First-principles data

- gaseous TiCl4(PH3), name: tetrachloro(phosphine)titanium: CCSD(T)//ωB97X-D3(BJ) (remark: not checked against measurements; a large triples correction) vertical electron affinity 2.19 eV, adiabatic electron affinity (the anion is in loosely held pieces) 2.70 eV, anion vertical detachment energy (the anion is in loosely held pieces) 3.23 eV
- monoclinic ZrO2(001) hydroxylated to 7.5 bridged OH groups/nm², surface O atom (bonded to H and 2 Zr, and to Hf of the adsorbate; 0.2 Å above the adsorbate-free surface's top heavy atom) beside the adsorbed product of the step O-Hf(NMe2)3* + H2O → O-Hf(NMe2)2(OH)* + HNMe2 (earlier: Hf(NMe2)4 binds at O-H and loses NMe2 as HNMe2), surface coverage 0.93 nm⁻²: PBEsol ΔSCF on r2SCAN+rVV10 geometries (remark: its lab check passed, but had no case like this; the product may have lower forms) core-level O 1s binding energy (from the vacuum level of the adsorbate-free surface, calibrated to one measured line) 536.91 eV, core-level O 1s binding-energy shift (relative to the substrate's own line) 1.78 eV
- gaseous SnClI3, name: chlorotriiodotin: binary-encounter-Bethe (BEB) theory on G0W0 levels//ωB97X-D3(BJ) (remark: this method missed its lab check) peak total electron-impact ionization cross section 23.2 Å²
- germanium (110) surface, fully hydrogen-terminated with one H per top Ge atom, after adsorbing 1.5 H per nm², reaction 1/2 H2(g) → H(surface), 1.36 nm^2 surface supercell: r2SCAN+rVV10 (remark: this method missed its lab check on metals; a rebuilt layer, which a real surface needn't reach) mean reaction energy (from zero up to this coverage) 0.30 eV
- regular bond between Si and O near the interface of HfO2/SiO2 on Si0.75Ge0.25(001) under strain to Si, 1.7 Å into the amorphous SiO2 from interface 1, the upper (001) face of Si0.75Ge0.25 against SiO2, total charge 0, reaction: among the atoms of Si-O + H2O, a step that breaks Hf-O and O-H and forms O-H and Si-O: HISS (remark: one path at one site in one model; an end point may not be fully relaxed; not checked against measurements) reaction energy (final less initial state) 2.53 eV
- Σ13 (320)[001] symmetric tilt grain boundary in fcc Cu, stretched perpendicular to the GB plane at 0 K, in-plane lattice parameters fixed, bicrystal of 50 sites, 3.6 Å minimum width, GBs 13 Å apart, energy cutoff of 450 eV, strain measured from the undoped bicrystal length, tension taken as positive: DFT-PBEsol normal stress (at 18% strain) 20.0 GPa
- amorphous ternary oxide containing indium and gallium in a mole ratio of 1 to 2, Ga atom (bonded to 4 O; 3.66 Å from the defect) at an O vacancy (charge 0; the missing O was bonded to 2 Ga; nearest metals Ga at 1.6 Å, Ga at 1.7 Å, Ga at 2.6 Å, In at 3.3 Å and In at 3.5 Å): DFT (r2SCAN) (remark: such values missed their lab check; a learned potential made the glass; the sign means little, as η is near 1) quadrupole coupling C_Q of ⁷¹Ga -13.4 MHz, field-gradient asymmetry η 0.99
- excess Rh atom in non-crystalline TiSi2O6, in the 0 charge state, mean over the most stable site of each cell: DFT (r2SCAN) (remark: this method missed its lab check; a learned potential made the glass) distance from Rh to its nearest atom 2.06 Å
- β-Si3N4 (P63/m), selenium-for-nitrogen substitution (Se_N), charge +2, spin 1/2, on the N site with 3 Si at a mean 1.73 Å, about C3h symmetry, nucleus: Si with 4 N at 1.72 to 1.74 Å, 4.4 Å from the atom with the most spin, mean of 6 alike: PBEsol on HSE06 geometries net spin on the atom (in its Voronoi cell) 0.000 electrons
- step Ru(acac)3* → Ru(acac)2* + acac* on the (0001) face of ruthenium precovered by 3.1 C2H5 adsorbates per nm², 1.59 nm² cell, acac: acetylacetonate: r2SCAN+rVV10//rev-vdW-DF2 (remark: the same calculation in rev-vdW-DF2 missed its lab check on clean surfaces' barriers; a lower path may have been missed; any barrier to entering the layer is left out; only an estimate, as no saddle converged) energy of the transition state relative to the gas-phase reactant -1.68 eV
- the reaction AlH3(N(CH3)3)* → AlH2(N(CH3)3)* + H* on Al-terminated RuAl(100) precovered with 5.6 Cl per nm², 1.07 nm² cell: harmonic transition-state theory on optB88-vdW//rev-vdW-DF2 (remark: the same calculation in rev-vdW-DF2 missed its lab check on clean surfaces' barriers; the search may have missed a lower arrangement of the layer; may be too fast, as any rise to the separated fragments isn't counted) log10 of the forward rate constant in s⁻¹ (200 °C) 5.6, log10 of the forward rate constant in s⁻¹ (300 °C) 6.8, log10 of the forward rate constant in s⁻¹ (400 °C) 7.7
- SrO termination of the clean tetragonal SrTiO3(001) surface, 1.21 nm^2 surface supercell: r2SCAN+rVV10 highest occupied level of the slab's upper half (relative to vacuum) -4.13 eV, lowest unoccupied level of the slab's upper half (relative to vacuum) -1.73 eV